Simulation summary

With PET-OMAD-S (machine-learned potential), we obtain for La2AlPtGe2 (Pc) a V/N of 22.7 A^3/atom.
With vdW-DF3-opt2, we obtain for triclinic ordered InTe0.5Se0.5 (P1, No. 1) a V/N of 29.6 A^3/atom.
Calculations on ScTi3Sb2P2 (P3m1) with DFT-PBEsol yield a V/N of 18.3 A^3/atom.
Calculations on trigonal Zn2Hg4Se5Te (P3m1, No. 156) (+3% biaxial strain in the (10-10) plane) with Stillinger-Weber (force field) yield a V/N of 27.8 A^3/atom.
Calculations on rhombohedral ordered AlAs0.4P0.6 (R3m, No. 160) (-0.75% biaxial strain in the (0001) plane) with r2SCAN+D4 yield a V/N of 21.0 A^3/atom.
Calculations on cubic In4Sb3Bi (P-43m, No. 215) (+3% biaxial strain in the (001) plane) with LDA+SOC yield a V/N of 35.2 A^3/atom.
With PET-OMat-S (machine-learned potential), we obtain for hexagonal BaCdCu (P-6m2, No. 187) a V/N of 30.3 A^3/atom.
Calculations on Cd5HgZn2Te8 (P3m1) with PET-OMAD-S (machine-learned potential) yield a V/N of 32.7 A^3/atom.
With DFT-PBEsol, we obtain for tetragonal Rh2ZnGe (P4/mmm, No. 123) a V/N of 13.4 A^3/atom.
Calculations on tetragonal TaCu (P4/nmm, No. 129) with MS-PBEl yield a V/N of 14.9 A^3/atom.
With DFT-r2SCAN, we obtain for Be2SSe (I-42d) a V/N of 15.8 A^3/atom.
With TM, we obtain for Mg2ZnN2 (I4/mmm) (+1% uniaxial strain along [100]) a V/N of 11.9 A^3/atom.